DFT results

r2SCAN predicts that Zr2Fe3Ni (R-3m) has a formation energy from the elements of -0.21 eV/atom.
r2SCAN+U predicts that monoclinic CaO<sub>5</sub>PTi (C2/c, No. 15) has a net magnetization of 0.00 μ_B/atom.
r2SCAN predicts that tetragonal CdNi<sub>2</sub>Pr<sub>2</sub> (P4/mbm, No. 127) has a reflectance at 450 nm of 59 %, a reflectance at 550 nm of 62 %, a reflectance at 633 nm of 60 % and a reflectance at 650 nm of 59 %.
r2SCAN gives tetragonal Al<sub>3</sub>Au<sub>4</sub>Ca<sub>2</sub>In (P-4m2, No. 115) a volume-specific absorption cross-section σ<sub>abs</sub>/V of a small sphere in H₂O (400–700 nm) of 25 μm²/μm³ and a volume-specific absorption cross-section σ<sub>abs</sub>/V of a small sphere in H₂O (700–1350 nm) of 4.3 μm²/μm³.
r2SCAN gives orthorhombic AgLa<sub>2</sub>S<sub>5</sub>Y (Cmc2<sub>1</sub>, No. 36) a density of 5.08 g/cm³.
r2SCAN predicts that tetragonal CuPd<sub>2</sub>Pt<sub>9</sub> (P4/mmm, No. 123) has a Pd-projected spin moment magnitude from a calculation with spin-orbit coupling of 0.00 μB and a total spin moment (SOC included) of 0.00 μB per formula unit.
r2SCAN gives Ag8ZnGa6 (R-3) a hyperbolic spectral bandwidth Δ(ħω) of 0.00 eV and an average imaginary part of the interband relative permittivity (800–2500 nm) of 65.
r2SCAN+rVV10 predicts that Tl2YBiSe4 (P2/m) has a V<sub>zz</sub>(Y) of 1.05 ×10²¹ V/m², a quadrupole asymmetry parameter for yttrium of 0.38, a V<sub>zz</sub>(Bi) of 5.50 ×10²¹ V/m², a quadrupole asymmetry parameter for bismuth of 0.45, an unsigned quadrupole coupling constant (QCC) of Bi of 56.1 MHz and a Bi NQR frequency ν<sub>NQR</sub> (highest line) of 9.20 MHz.
r2SCAN predicts that monoclinic N<sub>6</sub>Ta<sub>3</sub>Zr (P2<sub>1</sub>/m, No. 11) has a single-crystal elastic constant C11 of 500 GPa, a single-crystal elastic constant C12 of 154 GPa, a single-crystal elastic constant C13 of 209 GPa, a single-crystal elastic constant C22 of 574 GPa, a single-crystal elastic constant C23 of 174 GPa and a single-crystal elastic constant C33 of 514 GPa.
r2SCAN predicts that Ag2SnV3S6 (P-62m) has a V-projected spin moment magnitude from a calculation with spin-orbit coupling of 0.50 μB.
r2SCAN+rVV10 gives triclinic Ba<sub>6</sub>Nb<sub>5</sub>S<sub>17</sub> (P1, No. 1) a distance between the nearest niobium and sulfur atoms of 2.28 Å and a distance between the nearest barium and sulfur atoms of 3.24 Å.
r2SCAN gives Sr2Cu2S3 (C2/m) a 3d orbital population per Cu atom (occupied states) of 9.8, an occupied Cu 3d band centre relative to the VBM of -2.01 eV, a 3p orbital population per S atom (occupied states) of 5.3 and an occupied S 3p band centre relative to the VBM of -3.27 eV.
r2SCAN predicts that monoclinic C<sub>5</sub>Ca<sub>2</sub>Ni<sub>3</sub>Sr<sub>2</sub> (C2/m, No. 12) has a CIELAB lightness L* of 65, a CIELAB a* of 0.00, a CIELAB b* of 4 and a chroma in the CIE L*a*b* colour space of 4.
r2SCAN+rVV10 gives anti-PbCl2-type Rb<sub>2</sub>Te a mean Rb Bader volume of 33.2 Å³ and a mean Te Bader volume of 68.5 Å³.
r2SCAN predicts that CaSc5 (Cm) has a Fermi-level DOS projected onto Ca 3d orbitals (per eV per Ca atom) of 0.38 and a Fermi-level DOS projected onto Sc 3d orbitals (per eV per Sc atom) of 0.67.
r2SCAN+rVV10 gives orthorhombic Ba<sub>2</sub>MgSe<sub>5</sub>Sn (Cmc2<sub>1</sub>, No. 36) an occupied Se 4p band centre relative to the VBM of -1.75 eV.